Simulation summary

With r2SCAN, we obtain for a neutral Si vacancy in La4Si7 in C2/m (site 8j at 0.12 0.25 0.96, Si-rich) an unrelaxed formation energy E_f of 0.32 eV.
With r2SCAN, we obtain for a neutral missing Ca atom (v_Ca) in CaMg3SiN4 in I4_1/a (Ca-rich) an unrelaxed formation energy E_f of 6.71 eV and a change in net magnetic moment of 2 μ_B.